First-principles data

r2SCAN+U+rVV10 run on selenium tetrafluoride (P212121, #19), spin polarisation off finished: average volume per atom = 14.5 Å^3/atom